Computed values

## CaGe2Pd in Cmcm, no. 63
DFT-r2SCAN results
shortest Pd–Ge distance: 2.46 Å
shortest Ca–Pd distance: 3.20 Å

## Rb2CrCl4F2 in Fmmm
r2SCAN+U+rVV10 results
shortest Cr–F distance: 1.79 Å
shortest Cr–Cl distance: 2.30 Å
shortest Rb–Cl distance: 3.32 Å

## C19H15NO2S in P-1, no. 2
r2SCAN+rVV10 results
shortest C–H distance: 1.08 Å
minimum C–C interatomic distance: 1.36 Å
shortest C–N distance: 1.41 Å
shortest O–S distance: 1.44 Å

## Cu4Ge2Y in P42/mnm, no. 136
DFT-r2SCAN results
shortest Cu–Ge distance: 2.45 Å
shortest Y–Ge distance: 2.95 Å

## LiHoZrS4 in Imma
DFT-r2SCAN results
shortest Li–S distance: 2.44 Å
shortest Zr–S distance: 2.56 Å
shortest Ho–S distance: 2.70 Å

## C2H6NO4RbS2 in P21/c
r2SCAN+rVV10 results
shortest C–H distance: 1.09 Å
shortest O–S distance: 1.46 Å
shortest N–S distance: 1.58 Å
shortest Rb–O distance: 2.86 Å

## AuGe3La2 in C2/m, no. 12
DFT-r2SCAN results
minimum Ge–Ge interatomic distance: 2.51 Å
shortest Au–Ge distance: 2.54 Å
shortest La–Ge distance: 3.13 Å

## Br6GaRbTh in P-31c, no. 163
r2SCAN+rVV10 results
shortest Th–Br distance: 2.84 Å
shortest Ga–Br distance: 3.07 Å
shortest Rb–Br distance: 3.38 Å

## Bi3MnS8Tl4 in R-3m, no. 166
r2SCAN+rVV10 results
shortest Mn–S distance: 2.63 Å
shortest Bi–S distance: 2.81 Å
shortest Tl–S distance: 3.06 Å

## tantalum digermanide in P4/nmm, no. 129
DFT-r2SCAN results
minimum Ge–Ge interatomic distance: 2.51 Å
shortest Ta–Ge distance: 2.73 Å

## Co5Ir in Amm2, no. 38
DFT-r2SCAN results
minimum Co–Co interatomic distance: 2.42 Å
shortest Co–Ir distance: 2.52 Å

## Ba3InAlSi2 in Imm2
DFT-r2SCAN results
shortest Al–Si distance: 2.56 Å
shortest In–Si distance: 2.68 Å
shortest Ba–Al distance: 3.49 Å
shortest Ba–Si distance: 3.51 Å
shortest Ba–In distance: 3.57 Å

## ordered KBr0.2Cl0.8 in C2/m, no. 12
r2SCAN+rVV10 results
shortest K–Cl distance: 3.10 Å
shortest K–Br distance: 3.21 Å

## In5SnZr6 in Immm, no. 71
DFT-r2SCAN results
shortest Zr–Sn distance: 3.09 Å
shortest Zr–In distance: 3.10 Å
minimum In–In interatomic distance: 3.12 Å

## AgS6Ti3 in R-3, no. 148
DFT-r2SCAN results
shortest Ti–S distance: 2.42 Å
shortest Ag–S distance: 2.68 Å

## Co5Ga in C2/m, no. 12
DFT-r2SCAN results
minimum Co–Co interatomic distance: 2.45 Å
shortest Co–Ga distance: 2.52 Å

## SrYMg30O32 in P4/mmm
DFT-r2SCAN results
shortest Mg–O distance: 1.97 Å
shortest Y–O distance: 2.20 Å
shortest Sr–O distance: 2.32 Å

## Rb3K2NaBr6 in C2/m
r2SCAN+rVV10 results
shortest Na–Br distance: 3.09 Å
shortest K–Br distance: 3.25 Å
shortest Rb–Br distance: 3.35 Å

## Au3Mg9Y in C2/m, no. 12
DFT-r2SCAN results
shortest Mg–Au distance: 2.79 Å
shortest Y–Mg distance: 3.36 Å

## C11H14ClN3O in P21, no. 4
r2SCAN+rVV10 results
shortest H–N distance: 1.01 Å
shortest C–H distance: 1.08 Å
shortest C–O distance: 1.24 Å
shortest C–N distance: 1.33 Å
minimum C–C interatomic distance: 1.38 Å
shortest H–Cl distance: 2.13 Å

## C20H12CuN2O4 in C2/c, no. 15
r2SCAN+rVV10 results
shortest H–C distance: 1.08 Å
shortest C–O distance: 1.24 Å
shortest N–C distance: 1.32 Å
minimum C–C interatomic distance: 1.37 Å
shortest Cu–O distance: 1.94 Å

## trilayer nickelate Nd4Ni3O10 in P21/c, no. 14
r2SCAN+U results
shortest Ni–O distance: 1.91 Å
shortest Nd–O distance: 2.33 Å

## ordered Hf0.75Zr0.25Mn2 in R3m, no. 160
DFT-r2SCAN results
minimum Mn–Mn interatomic distance: 2.56 Å
shortest Hf–Mn distance: 3.00 Å
shortest Zr–Mn distance: 3.01 Å

## LaGa3SnS7 in P21/c
DFT-r2SCAN results
shortest Ga–S distance: 2.21 Å
shortest Sn–S distance: 2.68 Å
shortest La–S distance: 2.93 Å

## AgCu6La4S10 in P-1, no. 2
DFT-r2SCAN results
shortest Cu–S distance: 2.25 Å
shortest Ag–S distance: 2.68 Å
shortest La–S distance: 2.87 Å

## KAuPSe2S in C2/m
r2SCAN+rVV10 results
shortest P–S distance: 1.98 Å
shortest P–Se distance: 2.23 Å
shortest Au–Se distance: 2.41 Å
shortest K–S distance: 3.27 Å

## NiCu5 in Cm
DFT-r2SCAN results
shortest Ni–Cu distance: 2.49 Å
minimum Cu–Cu interatomic distance: 2.50 Å

## NpPu2S6Tl2 in C2/m, no. 12
r2SCAN+rVV10 results
shortest Np–S distance: 2.70 Å
shortest Pu–S distance: 2.77 Å
shortest Tl–S distance: 3.22 Å

## ScNi3Ge2 in P63/mmc
DFT-r2SCAN results
shortest Ni–Ge distance: 2.31 Å
minimum Ni–Ni interatomic distance: 2.52 Å
shortest Sc–Ge distance: 2.84 Å

## N4Sc2Zr3 in P-3m1, no. 164
DFT-r2SCAN results
shortest Sc–N distance: 2.24 Å
shortest Zr–N distance: 2.26 Å

## Sr2RuN2 in C2/m
DFT-r2SCAN results
shortest Ru–N distance: 1.93 Å
shortest Sr–N distance: 2.52 Å

## Fe2TiZn in P4/mmm, no. 123
DFT-r2SCAN results
shortest Fe–Zn distance: 2.61 Å
shortest Ti–Fe distance: 2.61 Å